Computed values

## TaNbC2 [C2/m], (100) surface, 22.4 Å film
GGA-PBE results
mean NN distance: 2.192 angstrom
height difference between the highest and lowest nuclei in the film: 20.26 angstrom
minimum atomic pair distance r_min: 2.073 angstrom

## TiSiC2 [P63mc, #186], (10-10) face, slab thickness = 5.5 Å
GGA-PBE results
mean NN distance: 1.862 angstrom
height difference between the highest and lowest nuclei in the film: 5.077 angstrom
minimum atomic pair distance r_min: 1.810 angstrom